Calculated properties

Task: estimate the HSE06-D3(BJ)//r²SCAN+rVV10 with a ωB97M-V cluster correction result for the reaction O-AlBr2* + NH3 → O-AlBr(NH2)* + HBr (co-reactant's ligand exchange; following O-H* + AlBr3 → O-AlBr2* + HBr; the grafted Al is bonded to one O and one OH of the surface) on SiO2(101) (α-cristobalite, 4.9 single silanols/nm²) (periodic cell with a 1.63 nm² cross section) (remark: not checked against measurements; includes a rearrangement of the surface).
Answer: adsorption energy before reaction (negative if bound) -1.20 eV